Relaxed structures from a DFT study of C on Si's site near the interface of SiO2 on the polar faces of 4H-SiC

They can include metastable forms and reference structures, such as a clean host or a free molecule. Learned potentials proposed many of the starting structures, and made any amorphous part.

A periodic cell (C92H8O63Si119, charge -2), relaxed in r2SCAN:
282
Lattice="11.0972 0 0 -0.4268 11.089 0 -0.8096 0.6209 25.9901" pbc="T T T"
C 4.057 4.647 0.481
C 4.924 1.653 0.636
C 3.157 7.647 0.572
C 10.85 0.128 0.729
C 7.96 1.071 0.706
C 1.888 2.403 0.74
C 10.013 3.077 0.745
C 0.977 5.325 0.701
C 6.153 6.878 0.669
C 8.271 9.044 0.673
C 2.312 10.584 0.742
C 7.028 3.911 0.753
C 9.183 6.088 0.777
C 0.18 8.307 0.777
C 5.301 9.836 0.759
Si 3.625 2.914 1.229
Si 2.763 5.873 1.15
Si 6.588 2.196 1.331
Si 5.729 5.145 1.281
Si 7.85 7.341 1.326
Si 4.873 8.101 1.307
Si 1.89 8.84 1.316
Si 7.034 10.34 1.252
Si 4.029 11.062 1.348
Si 1.45 0.684 1.366
Si 0.604 3.594 1.36
Si 8.737 4.336 1.355
Si -0.229 6.605 1.415
Si 9.977 9.519 1.352
Si 9.641 1.384 1.465
C 2.753 5.851 3.102
C 1.467 0.673 3.244
C 6.591 2.157 3.214
C 3.615 2.906 3.154
C 0.617 3.62 3.236
C 8.736 4.364 3.232
C 5.726 5.119 3.178
C 7.874 7.324 3.21
C 4.873 8.081 3.19
C 1.905 8.809 3.206
C 9.998 9.532 3.237
C 7.035 10.316 3.17
C 4.034 11.045 3.225
C 9.6 1.4 3.303
C -0.225 6.582 3.265
Si 6.174 0.429 3.843
Si 3.18 1.18 3.844
Si 5.308 3.388 3.822
Si 2.334 4.131 3.806
Si 7.436 5.596 3.834
Si 4.447 6.347 3.799
Si 1.496 7.072 3.833
Si 6.587 8.575 3.812
Si 3.606 9.31 3.846
Si 0.207 1.901 3.891
Si 8.296 2.633 3.869
Si 10.446 4.848 3.869
Si 9.58 7.81 3.865
Si 0.619 10.028 3.86
Si 8.722 10.761 3.874
C 6.167 0.401 5.739
C 3.182 1.152 5.75
C 5.309 3.362 5.73
C 2.341 4.107 5.721
C 7.44 5.58 5.728
C 4.45 6.325 5.712
C 1.49 7.057 5.73
C 6.588 8.546 5.719
C 3.604 9.283 5.743
C 0.198 1.881 5.776
C 8.295 2.617 5.753
C 10.439 4.834 5.753
C 9.581 7.791 5.753
C 0.62 10.011 5.759
C 8.722 10.74 5.761
Si 5.729 5.095 6.348
Si 7.863 7.311 6.349
Si 1.481 0.653 6.391
Si 9.577 1.382 6.373
Si 6.587 2.123 6.366
Si 3.61 2.875 6.374
Si 0.64 3.614 6.369
Si 8.725 4.346 6.357
Si 2.758 5.828 6.367
Si -0.216 6.564 6.359
Si 4.884 8.05 6.358
Si 1.907 8.781 6.375
Si 10.009 9.517 6.383
Si 7.013 10.263 6.38
Si 4.036 11.007 6.377
C 8.736 4.349 8.242
C 5.733 5.104 8.238
C -0.207 6.575 8.242
C 7.87 7.323 8.233
C 1.485 0.661 8.287
C 9.583 1.385 8.253
C 6.587 2.118 8.257
C 3.619 2.879 8.282
C 0.649 3.619 8.254
C 2.765 5.833 8.274
C 4.893 8.056 8.261
C 1.915 8.788 8.274
C 10.017 9.528 8.274
C 7.02 10.269 8.279
C 4.04 11.013 8.281
Si 10.045 3.102 8.849
Si 7.001 3.85 8.834
Si 9.17 6.104 8.827
Si 7.881 0.909 8.909
Si 4.889 1.643 8.936
Si 1.917 2.392 8.92
Si 4.042 4.602 8.914
Si 1.059 5.338 8.904
Si 6.172 6.824 8.883
Si 3.197 7.557 8.911
Si 0.207 8.296 8.896
Si 8.304 9.039 8.897
Si 5.316 9.778 8.915
Si 2.338 10.515 8.913
Si -0.656 11.258 8.903
C 10.063 3.096 10.715
C 7.003 3.847 10.692
C 9.176 6.114 10.684
C 7.893 0.92 10.829
C 1.923 2.405 10.835
C 4.051 4.605 10.826
C 1.066 5.338 10.824
C 6.183 6.825 10.787
C 3.208 7.564 10.826
C 0.212 8.294 10.792
C 8.309 9.045 10.795
C 5.323 9.781 10.829
C 2.341 10.521 10.811
C -0.652 11.268 10.8
C 4.894 1.643 10.868
Si 8.746 4.352 11.12
Si 1.485 0.67 11.419
Si 5.785 5.082 11.395
Si -0.246 6.558 11.404
Si 7.9 7.296 11.394
Si 1.913 8.793 11.424
Si 10.027 9.536 11.396
Si 7.036 10.274 11.441
Si 9.608 1.423 11.454
Si 6.616 2.163 11.453
Si 3.618 2.891 11.504
Si 0.613 3.611 11.465
Si 2.78 5.836 11.456
Si 4.919 8.051 11.463
Si 4.034 10.995 11.481
C 8.752 4.322 12.849
C 1.491 0.652 13.288
C 5.829 5.058 13.279
C -0.267 6.519 13.31
C 7.916 7.256 13.298
C 1.9 8.774 13.313
C 10.029 9.543 13.273
C 7.036 10.263 13.34
C 9.599 1.44 13.437
C 6.633 2.158 13.392
C 0.578 3.604 13.428
C 2.797 5.838 13.372
C 4.94 8.034 13.416
C 4.034 10.963 13.416
C 3.591 2.895 13.487
Si 7.647 5.424 13.822
Si 9.613 7.798 13.846
Si 8.368 2.856 13.912
Si 10.213 4.779 13.876
Si 4.571 6.276 13.924
Si 1.436 7.049 13.912
Si 0.63 10.016 13.89
Si 8.745 10.769 13.93
Si 6.186 0.411 13.973
Si 3.171 1.121 13.991
Si 0.236 1.851 14.001
Si 5.362 3.39 13.956
Si 6.682 8.51 13.973
Si 3.587 9.198 14.034
Si 2.26 4.175 14.051
C 8.732 4.387 15.173
H 1.289 7.118 15.365
O 9.562 7.934 15.489
O 0.675 10.153 15.55
O 6.062 0.396 15.597
O 2.948 0.975 15.637
O 5.531 3.59 15.599
O 4.804 6.135 15.567
O 7.016 8.558 15.62
O 8.761 10.515 15.573
O 0.423 1.609 15.681
O 2.022 4.461 15.68
O 3.408 8.924 15.673
Si 8.518 9.004 16.126
Si 1.512 0.486 16.239
H 8.714 4.425 16.259
Si 5.211 4.877 16.518
Si 6.257 0.757 17.141
H 10.351 1.701 17.111
Si 2.443 5.111 17.105
O 2.557 6.728 17.122
Si 3.237 8.2 17.117
O 7.46 1.82 17.263
O 3.911 4.518 17.419
O 6.287 5.251 17.667
O 8.818 8.962 17.705
O 4.909 1.433 17.756
O 4.712 8.155 17.793
O 6.151 10.436 17.902
O 1.159 11.369 17.861
O 9.987 1.504 17.986
O 2.249 9.047 18.104
O 1.521 4.614 18.341
Si 8.579 2.16 18.395
O 8.747 3.793 18.474
O 8.936 6.478 18.712
Si 5.66 9.114 18.691
Si 8.485 8.007 18.938
Si 1.53 10.21 18.939
Si 4.518 2.197 19.132
O 2.943 2.56 19.185
O 6.92 8.229 19.247
Si 5.876 5.006 19.257
O 5.433 3.47 19.444
Si 8.702 5.049 19.484
O 0.034 9.66 19.527
Si 1.864 3.668 19.631
H 4.851 5.939 19.718
O 8.023 1.557 19.766
O 4.779 9.567 19.948
O 7.225 5.199 20.132
O 0.498 2.986 20.151
O 2.409 10.586 20.247
O 4.833 1.149 20.306
O 9.438 8.425 20.264
C -0.577 9.069 20.495
O 9.806 4.859 20.639
Si 3.996 10.744 20.709
O 2.467 4.544 20.888
Si 8.609 1.072 21.238
O 9.008 10.852 21.234
Si -0.556 3.539 21.276
O -0.008 8.921 21.644
O 9.471 2.444 21.676
O 1.069 6.585 21.686
O 7.219 1.057 22.173
Si 1.661 5.14 22.172
O 4.487 10.639 22.235
O 0.401 4.144 22.474
Si 0.251 7.58 22.648
O 9.982 6.868 23.146
Si 5.596 11.544 23.058
O 2.506 5.478 23.505
O 5.141 1.526 23.852
O 1.175 8.043 23.869
O 8.877 4.502 24.057
O 4.142 3.716 24.202
O 3.938 8.223 24.223
O 6.671 8.261 24.245
O 9.769 2.056 24.29
O 5.054 6.022 24.269
O 2.409 10.186 24.316
O 8.713 10.382 24.318
O 6.166 10.667 24.275
O -0.003 11.235 24.305
O 2.565 1.654 24.365
Si 9.607 5.929 24.438
Si 3.679 5.181 24.607
Si 2.452 8.624 24.722
Si 4.041 2.228 24.76
Si 5.314 7.538 24.798
Si 7.317 9.687 24.809
Si 1.486 11.364 24.898
Si 9.628 11.642 24.852
Si 8.802 3.153 25.011
O -0.067 5.758 25.235
O 7.436 2.188 25.286
O 8.559 6.808 25.311
H 1.002 3.034 25.635
H 6.248 4.512 25.648
H -0.654 8.882 25.672
H 4.461 10.481 25.657

A periodic cell (C92H8O63Si119, charge -1, net moment 1 μB), relaxed in r2SCAN:
282
Lattice="11.0972 0 0 -0.4268 11.089 0 -0.8096 0.6209 25.9901" pbc="T T T"
C 4.011 4.686 0.455
C 4.864 1.691 0.638
C 0.924 5.342 0.624
C 3.156 7.682 0.632
C 7.918 1.084 0.712
C 1.854 2.43 0.741
C 9.984 3.07 0.744
C 6.988 3.922 0.743
C 9.155 6.096 0.722
C 6.126 6.897 0.673
C 8.244 9.061 0.652
C 5.277 9.858 0.746
C 2.253 10.593 0.703
C 0.161 8.328 0.752
C 10.821 0.195 0.992
Si 2.71 5.918 1.093
Si 3.581 2.96 1.216
Si 5.694 5.168 1.246
Si 7.007 10.356 1.224
Si 6.547 2.211 1.316
Si 0.569 3.626 1.327
Si 8.707 4.348 1.321
Si 7.827 7.348 1.294
Si 4.84 8.123 1.301
Si 1.87 8.848 1.304
Si 9.96 9.531 1.294
Si 3.981 11.072 1.308
Si 1.448 0.712 1.363
Si -0.255 6.622 1.352
Si 9.573 1.432 1.509
C 2.72 5.867 3.09
C 6.563 2.178 3.214
C 3.593 2.933 3.151
C 0.594 3.641 3.225
C 8.711 4.383 3.217
C 5.701 5.136 3.164
C -0.245 6.593 3.231
C 7.86 7.341 3.193
C 4.864 8.1 3.199
C 1.881 8.835 3.211
C 9.98 9.547 3.223
C 7.015 10.336 3.161
C 4.008 11.059 3.207
C 1.459 0.702 3.26
C 9.562 1.43 3.345
Si 6.148 0.448 3.826
Si 3.172 1.205 3.839
Si 5.284 3.415 3.818
Si 2.314 4.157 3.792
Si 10.422 4.871 3.849
Si 7.417 5.619 3.813
Si 4.422 6.366 3.786
Si 1.474 7.095 3.808
Si 9.567 7.825 3.843
Si 6.576 8.592 3.804
Si 3.586 9.327 3.835
Si 0.191 1.926 3.895
Si 8.265 2.668 3.873
Si 0.6 10.05 3.851
Si 8.708 10.773 3.869
C 6.162 0.426 5.735
C 5.302 3.393 5.73
C 2.331 4.137 5.719
C 10.432 4.862 5.744
C 7.433 5.607 5.721
C 4.444 6.353 5.709
C 1.482 7.084 5.723
C 9.579 7.817 5.743
C 6.587 8.574 5.718
C 3.6 9.314 5.744
C 3.181 1.184 5.751
C 0.193 1.911 5.781
C 8.282 2.649 5.762
C 0.612 10.041 5.76
C 8.717 10.764 5.763
Si 5.723 5.121 6.34
Si -0.223 6.588 6.349
Si 7.862 7.336 6.341
Si 4.88 8.075 6.35
Si 1.476 0.678 6.387
Si 9.571 1.406 6.368
Si 6.576 2.146 6.363
Si 3.605 2.903 6.371
Si 0.631 3.64 6.363
Si 8.72 4.374 6.355
Si 2.754 5.854 6.36
Si 1.9 8.806 6.369
Si 10.005 9.539 6.38
Si 7.01 10.284 6.377
Si 4.033 11.032 6.376
C 8.737 4.357 8.243
C 5.733 5.109 8.236
C -0.207 6.579 8.238
C 7.871 7.329 8.23
C 1.485 0.667 8.288
C 9.582 1.387 8.252
C 6.586 2.122 8.256
C 3.618 2.883 8.28
C 0.648 3.626 8.252
C 2.765 5.84 8.272
C 4.895 8.061 8.259
C 1.914 8.793 8.273
C 10.017 9.531 8.277
C 7.021 10.275 8.281
C 4.042 11.016 8.284
Si 10.046 3.1 8.846
Si 7.001 3.853 8.832
Si 9.171 6.11 8.825
Si 7.882 0.909 8.912
Si 4.889 1.645 8.934
Si 1.916 2.396 8.919
Si 4.041 4.604 8.91
Si 1.06 5.342 8.904
Si 6.175 6.826 8.882
Si 3.199 7.561 8.911
Si 0.207 8.296 8.898
Si 8.305 9.04 8.901
Si 5.319 9.778 8.921
Si 2.34 10.516 8.913
Si -0.657 11.26 8.905
C 10.069 3.073 10.716
C 7.005 3.829 10.689
C 9.182 6.102 10.682
C 7.898 0.899 10.835
C 1.925 2.389 10.835
C 4.057 4.589 10.826
C 1.071 5.323 10.824
C 6.191 6.81 10.788
C 3.218 7.549 10.827
C 0.216 8.278 10.8
C 8.316 9.026 10.808
C 5.333 9.765 10.838
C 2.348 10.504 10.812
C -0.649 11.254 10.808
C 4.899 1.63 10.873
Si 8.752 4.335 11.11
Si 1.493 0.653 11.422
Si 5.793 5.071 11.392
Si -0.234 6.541 11.408
Si 7.905 7.279 11.404
Si 1.924 8.776 11.431
Si 10.034 9.521 11.412
Si 9.607 1.401 11.467
Si 6.627 2.14 11.455
Si 3.62 2.877 11.506
Si 0.622 3.598 11.464
Si 2.786 5.822 11.459
Si 4.933 8.037 11.474
Si 7.045 10.256 11.465
Si 4.045 10.977 11.493
C 8.769 4.306 12.837
C 1.507 0.64 13.287
C 5.846 5.043 13.275
C -0.249 6.501 13.317
C 7.938 7.238 13.312
C 1.923 8.759 13.316
C 10.049 9.523 13.289
C 6.65 2.139 13.39
C 0.593 3.587 13.429
C 2.815 5.823 13.37
C 4.971 8.014 13.423
C 7.058 10.243 13.371
C 4.054 10.945 13.428
C 9.613 1.412 13.464
C 3.61 2.88 13.48
Si 7.666 5.403 13.815
Si 8.385 2.845 13.896
Si 10.225 4.758 13.868
Si 4.588 6.258 13.935
Si 1.458 7.035 13.92
Si 9.635 7.778 13.88
Si 0.656 10.002 13.902
Si 6.204 0.395 13.996
Si 3.189 1.104 13.998
Si 0.257 1.83 14.026
Si 5.381 3.372 13.965
Si 6.716 8.489 14.022
Si 8.767 10.731 13.986
Si 2.279 4.157 14.053
Si 3.614 9.167 14.052
C 8.744 4.369 15.163
H 1.316 7.104 15.372
O 9.61 7.897 15.515
O 6.108 0.41 15.617
O 2.974 0.963 15.634
O 5.568 3.565 15.596
O 4.824 6.099 15.568
O 0.714 10.138 15.551
O 8.8 10.455 15.625
O 0.458 1.584 15.691
O 2.034 4.429 15.671
O 7.077 8.513 15.661
O 3.474 8.843 15.673
H 8.724 4.405 16.248
Si 8.583 8.943 16.23
Si 1.553 0.459 16.268
Si 5.229 4.843 16.528
H 10.391 1.556 17.097
Si 2.457 5.043 17.119
O 2.563 6.66 17.126
Si 3.269 8.127 17.132
Si 6.224 0.666 17.197
O 3.933 4.458 17.415
O 7.466 1.654 17.461
O 6.324 5.225 17.643
O 4.877 1.406 17.75
O 8.924 8.856 17.807
O 4.717 8.037 17.856
O 6.096 10.311 17.885
O 1.209 11.345 17.875
O 10.05 1.283 17.961
O 2.298 9.033 18.039
O 1.541 4.472 18.32
O 8.922 6.286 18.346
Si 8.689 1.948 18.474
O 8.844 3.569 18.521
Si 5.731 8.963 18.719
Si 8.591 7.757 18.981
Si 1.663 10.189 18.956
Si 4.61 2.174 19.169
Si 5.983 4.979 19.249
O 6.995 8.053 19.174
Si 8.802 4.977 19.303
O 3.064 2.598 19.42
O 5.566 3.435 19.403
Si 1.908 3.694 19.719
H 4.966 5.89 19.765
O 8.344 1.273 19.909
O 0.453 9.503 19.861
O 7.375 5.142 20.06
O 5.014 9.463 20.068
O 2.724 10.68 20.069
O 5.158 1.113 20.247
O 0.554 2.978 20.28
O 9.998 5.007 20.381
O 9.371 7.729 20.411
Si 4.227 10.732 20.672
O 2.36 4.778 20.856
C 0.249 10.029 21.122
Si -0.512 3.759 21.243
Si 8.549 1.482 21.494
O 0.763 6.765 21.463
O 9.299 2.908 21.673
Si -0.67 7.511 21.679
O -0.293 9.136 21.905
Si 1.532 5.472 22.104
O 4.59 10.711 22.242
O 9.13 11.502 22.166
O 7.121 1.384 22.255
O 0.335 4.394 22.478
O 9.668 6.761 22.926
Si 5.999 0.575 23.122
O 2.514 5.681 23.361
Si 9.548 11.459 23.734
O 5.069 1.558 23.949
O 8.836 4.429 24.07
O 1.086 7.855 24.114
O -0.026 11.208 24.125
O 3.93 3.751 24.159
O 6.591 8.29 24.235
O 6.304 10.789 24.243
O 9.661 1.877 24.325
Si 9.543 5.919 24.327
O 5.025 6.02 24.277
O 3.894 8.243 24.271
O 8.774 10.125 24.273
O 2.397 10.166 24.331
O 2.471 1.65 24.371
Si 3.582 5.263 24.519
Si 2.325 8.56 24.7
Si 3.913 2.278 24.763
Si 5.245 7.552 24.791
Si 7.31 9.659 24.786
Si 1.415 11.316 24.823
Si 8.787 3.081 25.009
O -0.172 5.673 25.188
O 7.371 2.214 25.313
O 8.509 6.795 25.253
H 0.977 3.037 25.636
H 6.201 4.518 25.638
H -0.606 8.887 25.645
H 4.414 10.465 25.642

A periodic cell (C92H8O63Si119, charge +1, net moment 1 μB), relaxed in HSE06:
282
Lattice="11.0972 0 0 -0.4268 11.089 0 -0.8096 0.6209 25.9901" pbc="T T T"
C 4.046 4.652 0.521
C 3.145 7.649 0.598
C 7.947 1.078 0.724
C 4.899 1.662 0.693
C 0.962 5.329 0.719
C 6.138 6.886 0.701
C 8.26 9.057 0.691
C 10.834 0.137 0.766
C 1.87 2.406 0.781
C 10.003 3.078 0.785
C 7.017 3.914 0.782
C 9.175 6.094 0.791
C 0.168 8.312 0.805
C 5.29 9.845 0.783
C 2.296 10.584 0.775
Si 2.741 5.876 1.176
Si 3.604 2.923 1.273
Si 5.725 5.152 1.305
Si 7.842 7.345 1.343
Si 4.86 8.111 1.328
Si 1.877 8.839 1.347
Si 7.021 10.353 1.272
Si 1.441 0.686 1.398
Si 6.581 2.2 1.361
Si 0.593 3.606 1.391
Si 8.725 4.344 1.386
Si -0.238 6.607 1.439
Si 9.967 9.522 1.38
Si 4.014 11.062 1.383
Si 9.617 1.39 1.498
C 2.743 5.862 3.124
C 6.585 2.167 3.242
C 3.608 2.917 3.184
C 5.719 5.128 3.2
C 7.867 7.335 3.225
C 4.865 8.088 3.211
C 1.897 8.819 3.232
C 7.026 10.33 3.188
C 1.457 0.684 3.271
C 9.593 1.406 3.331
C 0.609 3.63 3.265
C 8.727 4.375 3.258
C -0.231 6.588 3.289
C 9.99 9.538 3.258
C 4.023 11.049 3.254
Si 2.331 4.145 3.83
Si 4.44 6.357 3.826
Si 6.583 8.586 3.83
Si 6.163 0.443 3.866
Si 3.174 1.193 3.869
Si 0.201 1.913 3.925
Si 8.29 2.65 3.891
Si 5.302 3.402 3.852
Si 10.435 4.861 3.895
Si 7.43 5.61 3.853
Si 1.489 7.087 3.853
Si 9.573 7.819 3.887
Si 3.597 9.319 3.871
Si 0.61 10.039 3.884
Si 8.718 10.767 3.899
C 5.31 3.389 5.748
C 2.339 4.136 5.737
C 7.439 5.604 5.744
C 4.45 6.351 5.728
C 1.491 7.081 5.747
C 6.586 8.573 5.73
C 6.167 0.424 5.755
C 3.18 1.18 5.766
C 0.197 1.907 5.797
C 8.294 2.641 5.77
C 10.439 4.858 5.771
C 9.581 7.815 5.768
C 3.604 9.31 5.762
C 0.619 10.036 5.776
C 8.721 10.763 5.778
Si 1.478 0.675 6.406
Si 9.576 1.403 6.386
Si 6.583 2.144 6.378
Si 3.61 2.9 6.39
Si 0.637 3.637 6.383
Si 8.725 4.369 6.373
Si 5.727 5.119 6.361
Si 2.76 5.852 6.385
Si -0.218 6.586 6.371
Si 7.862 7.335 6.359
Si 4.883 8.073 6.37
Si 1.905 8.804 6.391
Si 10.008 9.538 6.399
Si 7.013 10.284 6.394
Si 4.035 11.032 6.393
C 5.729 5.113 8.244
C -0.208 6.583 8.247
C 7.865 7.334 8.235
C 1.482 0.671 8.295
C 9.58 1.392 8.258
C 6.583 2.127 8.26
C 3.615 2.887 8.289
C 0.648 3.63 8.261
C 8.734 4.359 8.251
C 2.762 5.843 8.283
C 4.89 8.065 8.266
C 1.911 8.798 8.282
C 10.014 9.536 8.283
C 7.017 10.28 8.286
C 4.037 11.022 8.289
Si 10.045 3.106 8.848
Si 6.995 3.858 8.834
Si 9.167 6.116 8.824
Si 7.878 0.918 8.914
Si 4.886 1.652 8.94
Si 1.913 2.401 8.928
Si 4.037 4.608 8.919
Si 1.057 5.346 8.913
Si 6.169 6.831 8.886
Si 3.193 7.565 8.917
Si 0.203 8.301 8.902
Si 8.3 9.046 8.9
Si 5.312 9.784 8.921
Si 2.335 10.523 8.918
Si -0.66 11.267 8.909
C 10.062 3.087 10.709
C 6.992 3.841 10.685
C 9.172 6.115 10.673
C 7.887 0.915 10.824
C 1.915 2.401 10.837
C 4.046 4.599 10.828
C 1.061 5.334 10.825
C 6.176 6.822 10.783
C 3.204 7.559 10.823
C 0.205 8.288 10.794
C 8.303 9.038 10.795
C 5.317 9.778 10.828
C 2.335 10.517 10.81
C -0.66 11.268 10.802
C 4.887 1.644 10.871
Si 8.742 4.348 11.089
Si 1.48 0.666 11.415
Si 9.596 1.42 11.449
Si 6.615 2.155 11.446
Si 5.781 5.084 11.385
Si -0.246 6.553 11.398
Si 7.892 7.292 11.385
Si 1.909 8.789 11.42
Si 10.022 9.534 11.39
Si 7.029 10.272 11.435
Si 3.608 2.89 11.505
Si 0.611 3.611 11.461
Si 2.774 5.834 11.456
Si 4.915 8.049 11.458
Si 4.03 10.992 11.481
C 8.753 4.326 12.813
C 1.485 0.658 13.281
C 5.831 5.064 13.267
C -0.267 6.517 13.304
C 7.916 7.255 13.285
C 1.901 8.777 13.301
C 10.027 9.542 13.261
C 7.034 10.266 13.327
C 9.594 1.442 13.428
C 6.635 2.16 13.38
C 0.575 3.607 13.425
C 2.799 5.842 13.365
C 4.942 8.034 13.401
C 4.032 10.967 13.411
C 3.592 2.9 13.479
Si 10.205 4.778 13.846
Si 7.651 5.421 13.788
Si 9.612 7.797 13.841
Si 8.368 2.869 13.869
Si 4.573 6.277 13.919
Si 1.44 7.053 13.903
Si 0.631 10.018 13.877
Si 8.743 10.767 13.916
Si 6.185 0.414 13.962
Si 3.168 1.124 13.984
Si 0.231 1.852 14.005
Si 5.364 3.394 13.952
Si 2.259 4.179 14.046
Si 6.683 8.513 13.957
Si 3.588 9.196 14.021
C 8.73 4.394 15.13
H 1.295 7.126 15.356
O 9.562 7.934 15.477
O 0.676 10.149 15.53
O 6.084 0.404 15.585
O 2.94 0.978 15.624
O 5.547 3.596 15.585
O 4.816 6.13 15.556
O 7.02 8.559 15.597
O 8.76 10.516 15.555
O 0.413 1.599 15.679
O 2.003 4.469 15.669
O 3.425 8.904 15.651
Si 8.518 9.006 16.101
Si 1.51 0.477 16.219
H 8.712 4.433 16.214
Si 5.208 4.872 16.509
Si 6.235 0.76 17.132
H 10.374 1.661 17.125
Si 2.44 5.102 17.097
O 2.567 6.715 17.106
Si 3.263 8.176 17.09
O 7.451 1.81 17.286
O 3.906 4.499 17.397
O 4.894 1.461 17.723
O 6.275 5.235 17.667
O 8.808 8.966 17.683
O 4.729 8.146 17.783
O 1.15 11.342 17.842
O 6.112 10.452 17.917
O 9.988 1.495 17.996
O 2.288 9.036 18.072
O 1.531 4.611 18.346
Si 8.589 2.17 18.367
O 8.75 3.787 18.493
O 8.926 6.485 18.701
Si 5.647 9.113 18.691
Si 8.47 8.008 18.905
Si 1.567 10.186 18.895
Si 4.5 2.198 19.11
O 2.923 2.541 19.196
Si 5.852 4.998 19.251
O 6.925 8.258 19.254
O 5.417 3.461 19.453
Si 8.683 5.065 19.476
O 0.084 9.564 19.488
Si 1.859 3.664 19.633
H 4.832 5.934 19.717
O 8.064 1.531 19.766
O 4.778 9.542 19.967
O 7.209 5.189 20.121
O 0.471 3.008 20.158
O 9.429 8.465 20.239
O 2.407 10.579 20.22
O 4.847 1.126 20.255
C -0.509 8.954 20.435
O 9.791 4.902 20.632
Si 3.988 10.739 20.683
O 2.47 4.511 20.904
Si 8.42 1.34 21.316
Si -0.552 3.611 21.273
O 8.774 10.967 21.377
O 0.017 8.841 21.596
O 9.43 2.542 21.71
O 1.102 6.56 21.709
O 7.108 1.221 22.242
Si 1.689 5.117 22.189
O 4.461 10.677 22.22
O 0.397 4.155 22.485
Si 0.277 7.539 22.67
Si 5.51 11.561 23.101
O 10.002 6.85 23.176
O 2.509 5.445 23.535
O 1.183 8.047 23.88
O 5.076 1.482 23.958
O 8.865 4.501 24.106
O 6.179 10.662 24.234
O 9.741 2.051 24.314
O 4.156 3.714 24.263
O 5.039 6.031 24.31
O 3.936 8.242 24.256
O 6.666 8.262 24.291
O 8.699 10.401 24.321
O -0.025 11.24 24.338
O 2.521 1.678 24.427
O 2.388 10.197 24.353
Si 9.604 5.925 24.472
Si 3.677 5.178 24.642
Si 2.448 8.634 24.744
Si 3.993 2.241 24.828
Si 5.301 7.545 24.828
Si 7.307 9.692 24.827
Si 1.462 11.37 24.933
Si 9.614 11.651 24.897
Si 8.793 3.153 25.053
O 7.433 2.18 25.335
O -0.078 5.756 25.279
O 8.56 6.803 25.344
H 0.991 3.035 25.678
H 6.234 4.515 25.678
H -0.662 8.888 25.7
H 4.445 10.49 25.682
